{"compound": "Al4Sb3As", "space_group": "P-43m", "system": "Mg on Al's site, an ordered alloy", "method": "DD-RSH-CAM", "shortest Mg–As separation, defect charge 0 [angstrom]": 2.56, "Mg off-site displacement, q = 0 [angstrom]": 0.14}